DFT results

HfB2 in P6/mmm, Mn on B's site, rich limits set by the pure elements or spontaneous vacancies, ignoring other compounds | PBEsol on r2SCAN geometries (remark: not checked against measurements; may not be converged with the cell's size) | heat of solution of bulk manganese at the Hf-rich limit: 3.53 eV | heat of solution of bulk manganese at the B-rich limit: 5.14 eV